DFT results

Calculations on the gas-phase ligand-exchange reaction NiCl₂ + AlH₃ → NiHCl + AlH₂Cl with collision-limit rate theory on ωB97M-V//ωB97X-D3(BJ) (remark: not checked against measurements; no saddle was found, and the real rate may be far lower; the pair may be trapped as a complex) yield a log10 of an upper limit on the rate constant (cm³ molecule⁻¹ s⁻¹) at 100 °C in the high-pressure limit of -9.3, a log10 of an upper limit on the rate constant (cm³ molecule⁻¹ s⁻¹) at 200 °C in the high-pressure limit of -9.3, a log10 of an upper limit on the rate constant (cm³ molecule⁻¹ s⁻¹) at 300 °C in the high-pressure limit of -9.3 and a log10 of an upper limit on the rate constant (cm³ molecule⁻¹ s⁻¹) at 400 °C in the high-pressure limit of -9.2.
Calculations on the reaction TiCl4 → TiCl3* + Cl* on clean Co(0001) (0.84 nm² cell) with rev-vdW-DF2//r²SCAN+rVV10 (remark: r2SCAN+rVV10 missed its lab check on barriers) yield an activation energy from the adsorbed state of 0.24 eV and an E_TS relative to the separated reactants of -2.12 eV.
Calculations on an In atom (with a share of the trapped electrons; neighbours O at 2.14, 2.20, 2.25, 2.26 and 2.27 Å; nearest metal Ga at 2.81 Å; 2.0 Å from the defect) at an O vacancy holding one H (charge -1; as H on metal; the missing O was bonded to 1 In, 2 Ga and 1 Zn; nearest metals Ga at 1.8 Å, In at 2.0 Å, In at 2.2 Å, Zn at 2.5 Å and In at 3.2 Å) in amorphous In-Ga-Zn oxide (In:Ga:Zn = 1:2:1) with r2SCAN meta-GGA (remark: a learned potential made the glass; the structure isn't a minimum in HSE06; metals trap two of the electrons, and in HSE06 such forms are almost never as stable as charge +1) yield a defect-induced increase in the s-electron population of the atom's sphere of 0.05.
Calculations on benzene adsorbed on Ru(0001), with a quarter layer of O in hcp hollows (2×2) (coverage 0.99 per nm², intact) with r²SCAN+rVV10 yield a shortest interfacial C-Ru bond, adsorbate C to substrate Ru of 2.21 angstrom and a largest-magnitude change in C-C bond length on adsorption (signed) of 0.049 angstrom.
Calculations on the gas-phase ion-pair dissociation e⁻ + CF₃CH₂I → CF₃CH₂⁺ (rearranged) + I⁻ + e⁻ (parent molecule: 1,1,1-trifluoro-2-iodoethane) with PBE0-D3(BJ)//ωB97X-D3(BJ) (remark: not checked against measurements) yield a thermochemical threshold at 0 K of 8.26 eV.
Calculations on C₂H₆ at the mono-H-terminated Si(110) surface, one H per topmost Si (coverage 0.80 per nm², intact) with rev-vdW-DF2//r²SCAN+rVV10 (remark: not checked against measurements) yield an adsorption energy (negative if bound) of -0.17 eV.
With ωB97M-V//r²SCAN+rVV10, we obtain for the reaction Zr(CH3)* + F* + CH4(g) → Zr(CH3)2* + HF(g) at a top Zr atom (originally bonded to already come out onto the surface, 6.4 Å from its site, and has 6 F) on m-ZrO₂(1̄11) fluorinated to 18.0 F per nm² (in a rebuilt form of the surface, 1.33 nm² cell) (remark: not checked against measurements; includes a rearrangement of the surface; the surface has many rebuilt forms, and lower ones may exist; the surface is metastable, as it has a lower form) an energy of reaction for ligand uptake of 2.70 eV.
With r2SCAN meta-GGA, we obtain for Sc-doped monoclinic Hf₀.₅Zr₀.₅O₂ (P21/c) with Sc on 6.25% of cation sites and charge-compensating vacancies on 1.56% of O sites (stress-free, one quasi-random Hf15Zr15Sc2O63 cell) a mean static relative permittivity at constant strain of 18.6, a lowest principal low-frequency permittivity at constant strain, electronic plus ionic of 15.7, a middle principal static relative permittivity at fixed strain of 19.3 and a maximum principal static dielectric constant, strain-clamped of 20.7.
With B2GP-PLYP-D3(BJ)//ωB97X-D3(BJ), we obtain for the gas-phase ion-pair formation e⁻ + InMe2(OH2) → InMe(OH2)⁺ + CH3⁻ + e⁻ (remark: not checked against measurements) a thermochemical threshold at 0 K of 7.85 eV.
With transition-state theory on HSE06-D3(BJ)//r²SCAN+rVV10, we obtain for the reaction Al(CH3)3(g) + H* → Al(CH3)2* + CH4(g) (exchange with a surface group; the molecule's C atom bonds to the surface group's H atom, and the rest of the molecule stays on the surface) at a surface N adatom on 2×2-reconstructed GaN(0001) surface with N adatoms and H coverage (1.05 nm² cell) (remark: not checked against measurements; a lower path may exist) a log10 of the rate in s⁻¹ per unoccupied site for gas-phase reactant at 1 Torr crossing the barrier at 700 °C of 1.4, a log10 of the rate in s⁻¹ per unoccupied site for gas-phase reactant at 1 Torr crossing the barrier at 900 °C of 1.3, a log10 of the rate in s⁻¹ per unoccupied site for gas-phase reactant at 1 Torr crossing the barrier at 1100 °C of 1.3, a base-10 logarithm of the rate constant (s⁻¹) at 700 °C, with the adsorbed state as the initial state of 7.9, a base-10 logarithm of the rate constant (s⁻¹) at 900 °C, with the adsorbed state as the initial state of 8.7 and a base-10 logarithm of the rate constant (s⁻¹) at 1100 °C, with the adsorbed state as the initial state of 9.3.
With rev-vdW-DF2, we obtain for Ta_2 cluster on monolayer MoS₂ (lowest form found, unreacted with the surface) (remark: the same calculation in r2SCAN+rVV10 missed its lab check; a much lower form may have been missed; rests on an intact structure that is metastable against reacting with the surface) an energy gain per atom on clustering of isolated adatoms (positive if clustering is favourable) of 0.85 eV, an adatom detachment energy (one atom, final state an isolated adatom) of 1.70 eV, an energy per atom relative to the bulk metal of 4.27 eV and an average binding energy per atom of the supported cluster, free-atom reference (positive = bound) of 3.98 eV.
With optB88-vdW//rev-vdW-DF2, we obtain for the CH₃O adlayer on the Si-terminated NbSi₂(101̄2) surface (1.53 nm² cell) (remark: not checked against measurements; the surface itself rearranges; may be far too high, as forms that rebuild the surface were set aside) a mean formation energy per adsorbate at 12.4 per nm², referenced to CH₄(g), H₂O(g) and H₂(g) of 0.44 eV and a mean formation energy per adsorbate at 13.0 per nm², referenced to CH₄(g), H₂O(g) and H₂(g) of 0.53 eV.
Calculations on a free-standing (111) film of 2 cation layers cut from polar orthorhombic (Pca21) ZrO2 (polar axis c, with 1 × (OH⁻ added on the positive face and H⁺ added on the negative face) per 46 Å² cell) with r²SCAN on r²SCAN+rVV10 geometries (remark: not checked against measurements) yield a surface energy per unit area (mean of both faces, relative to the crystal and free H2O at 0 K) of 1.0 J/m2, an energy with respect to the bulk monoclinic (P21/c) phase and isolated H₂O at 0 K of 738.0 meV per cation, a bulk energy difference ΔE, parent phase minus monoclinic (P21/c) phase of 50.0 meV per cation and a total-energy change per pair of compensating surface charges, relative to the bare film, with H₂O consumed (negative if favored) of -1.522 eV.
Calculations on arsenic on an aluminum site at an I2-type (0001) stacking fault in hexagonal AlN (#186) (charge 0) with PBEsol on r²SCAN geometries (remark: not checked against measurements; a lower structure may be missing) yield a segregation energy at the site closest to the fault plane (negative = bound) of -0.388 eV.
With r²SCAN+rVV10, we obtain for a surface Ti atom (bonded to 5 N, and to N of the adsorbate; 0.1 Å below the adsorbate-free surface's top heavy atom; one of 2 alike) beside intact adsorbed SiMe2(NMe2)2 on clean (100)-oriented TiN surface (coverage 0.86 per nm²) a length of the shortest titanium–nitrogen bond of 2.07 angstrom, a maximum bond distance r_max(Ti–N) of 2.13 angstrom and a bond length between surface Ti and adsorbate N of 2.51 angstrom.
With r²SCAN-D4//ωB97X-D3(BJ), we obtain for the gas-phase dissociative ionization e⁻ + SnMeCl3 → SnCl3⁺ + CH3 + 2 e⁻ (remark: not checked against measurements) a thermochemical threshold at 0 K of 11.38 eV.
With DFT-LDA, we obtain for the Sr₂HfO₄ member of the Ruddlesden-Popper homologous series ((001) film at -2% biaxial strain, space group Pbca, the ideal Ruddlesden-Popper cell's axes a ≤ b, single domain at 0 K and fixed strain) (remark: not checked against measurements) a large-signal out-of-plane permittivity over ±1 MV/cm of 13.8, a field-induced polarization perpendicular to the film at 1 MV/cm of 1.14 μC cm⁻² and an energy density ∫E dP on charging to 1 MV/cm along the surface normal of 0.57 J/cm³.
With ωB97M-V/SMD//B3LYP-D4 with 12 explicit outer waters, we obtain for the aqueous half-reaction [RuF4(H2O)2] + e⁻ ⇌ [RuF4(H2O)2]⁻ (remark: the method's mean absolute error on like measurements is 0.19 V) an E° vs SHE of 1.14 V.
Calculations on gaseous HfCl4(OH2) with PBE0-D3(BJ) yield a shortest Hf-Cl bond in the coordination sphere of the central atom of 2.318 angstrom, a longest Hf-Cl bond length, centre to ligand of 2.354 angstrom, a Hf-L bond length (L bound through O) of 2.346 angstrom, an intrinsic atomic orbital (IAO) charge of the central Hf atom of 1.24 e and a QTAIM charge on the central Hf of 2.49 e.
Calculations on gaseous MnOBr2 (name: dibromooxomanganese) with B2GP-PLYP-D3(BJ)//ωB97X-D3(BJ) (remark: not checked against measurements; spin-contaminated) yield an IP_ad (cation rearranges during geometry optimization) of 9.37 eV, a vertical EA of 3.35 eV and an adiabatic electron affinity (AEA) of 3.93 eV.
With HSE06 hybrid DFT, we obtain for a normal C-C bond near the interface between SiO₂ and the polar faces of 4H-SiC (model 4) (1.1 Å into the 4H-SiC from interface 1, the Si face, (0001), of 4H-SiC against SiO2, at a site bonded to 1 C + 3 Si) (remark: one site in one model; one charge is only metastable; this method missed its lab check) a thermodynamic transition level ε(0/-1) relative to the 4H-SiC valence band maximum of 4.35 eV, a 0/-1 transition level below the CBM of 4H-SiC of -1.22 eV, a trap energy E_T − E_V for the 0/-1 transition, with respect to the a-SiO₂ valence band of 6.87 eV, an energy from the 0/-1 transition level up to the amorphous SiO₂ CBM of 0.60 eV, a thermodynamic transition level ε(0/-2) relative to the 4H-SiC valence band maximum of 4.03 eV and a 0/-2 transition level below the CBM of 4H-SiC of -0.90 eV.
With ωB97M-V//ωB97X-D3(BJ), we obtain for the breakup of the free negative ion SnI₂⁻ into SnI and I⁻ fragments (remark: not checked against measurements) a ΔE of dissociation at 0 K of 1.53 eV.
With HSE06 hybrid DFT, we obtain for an O vacancy near the interface of amorphous SiO2 on amorphous InGaZnO4 (3.3 Å into the amorphous InGaZnO4 from interface 1, total charge +2, reaction: H in the O vacancy + H on a nearby anion → the vacancy + H2) (remark: one path at one site in one model; not checked against measurements) an activation energy of the forward reaction of 1.39 eV, a reverse activation energy of 0.31 eV and a ΔE = E_final − E_initial of 1.08 eV.
With DFT-LDA, we obtain for Mg/Ti co-doped rocksalt GaN with 25% Mg and 25% Ti on the cation sites (stress-free, one quasi-random Ga24Mg12Ti12N48 cell) (remark: the same calculation in r2SCAN+rVV10 missed its lab check) a ΔE relative to wurtzite of 209.7 meV per formula unit.
With r2SCAN meta-GGA, we obtain for hexagonal ZrMoP (#189) a lattice parameter a of 6.937 angstrom and a unit cell dimension c of 3.447 angstrom.
Calculations on the Hᵢ-Hᵢ associate in Ge-I (in its lowest form at each charge) with DD-r²SCAN yield a relaxation volume ΔV_rel of the 0 charge state of 6.5 Å³, a minimum dE_f/dε over defect orientations for biaxial tensile strain in the (001) plane, charge state 0 of -42 meV/%, a maximum dE_f/dε over defect orientations for biaxial tensile strain in the (001) plane, charge state 0 of -38 meV/%, a lowest slope of formation energy vs. tensile strain among defect orientations, uniaxial stress along [110], charge 0 of -20 meV/% and a maximum ∂E_form/∂ε over orientations, uniaxial tension along [110] with lateral relaxation, charge state 0 of -18 meV/%.
Calculations on the gas-phase reaction Sc(OMe)3 → Sc(OMe)2 + OMe with a collision-limit estimate on r²SCAN-D4//PBE0-D3(BJ) (remark: not checked against measurements) yield an upper bound on log10(k∞/s⁻¹) at 200 °C of -32.0, an upper bound on log10(k∞/s⁻¹) at 300 °C of -23.2 and an upper bound on log10(k∞/s⁻¹) at 400 °C of -17.1.
With ωB97M-V//r²SCAN+rVV10, we obtain for the reaction O-H* + Mo(PhEt)2 → O-Mo(PhEt)(PhEt·H)* (Mo(PhEt)2 = bis(ethylbenzene)molybdenum) at a full inhibitor layer of (dimethylamino)trimethylsilane (bound by SiMe3(NMe2) + H* → SiC3H9* + C2H7N; 2.8 per nm²), less one molecule per cell, on non-crystalline SiO₂ with 4.1 surface OH groups per square nanometer (1.45 nm² cell) (remark: not checked against measurements; one patch of a glass that a learned potential made; the slab has a lower form) an E(adsorbed products) − E(separated reactants) of -0.15 eV.
Calculations on the displacement of 3 H₂O from aqueous [Cu(H₂O)₆]²⁺ by C₆H₅O₇³⁻ to form [Cu(C₆H₅O₇)(H₂O)₃]⁻ (ligand, in any protonation state: citrate) with ωB97M-V/SMD//B3LYP-D4 with no outer waters (remark: this method missed its lab check; the method's mean absolute error on like measurements is 8.1 log units) yield a log₁₀ K_bind (25 °C) of 22.1 and a ΔG° of reaction at 25 °C of -126.4 kJ/mol.
Calculations on polar o-HfO₂ co-doped on the cation sublattice with La (12.5%) and Nb (12.5%) (stress-free, one quasi-random Hf24La4Nb4O64 cell, single domain, axis 1 the long one and 3 along the polarization as counted from fluorite) with r²SCAN+rVV10 (remark: not checked against measurements) yield an elastic stiffness coefficient c44 (Voigt notation) of 81 GPa, an elastic stiffness coefficient c55 (Voigt notation) of 68 GPa and an elastic stiffness coefficient c66 (Voigt notation) of 109 GPa.
With r²SCAN+rVV10//rev-vdW-DF2, we obtain for CH₃N(CH₂)CHCN(CH₂)CH₃ adsorbate on Ni-terminated δ-Ni₂Si(100) (lattice axes b < a < c) (remark: the same calculation in rev-vdW-DF2 missed its lab check) a formation energy (gas-phase references: CH₄, NH₃, H₂) of 7.16 eV.
Calculations on the point defect C_{O} in wurtzite ZnO (charge +1, spin 3/2, about C3v symmetry, nucleus: Zn with 4 O at 1.96 to 1.99 Å, 3.81 Å from the atom with the most spin, mean of 6 alike) with HSE06 hybrid DFT (remark: this charge is never the stable one; the sign means little, as η is near 1) yield a zinc-67 nuclear quadrupole coupling constant (NQCC) of 4.00 MHz and a quadrupole asymmetry parameter of 0.99.